Simulation summary

| crystal | symmetry | method | remark | energy of mixing from PI3 and AsI3 in the R-3 structure [meV/atom] |
|---|---|---|---|---|
| AsPI6 | R3 | PBE0 | doubtful: it includes the strain energy of another functional's geometry | 19.91 |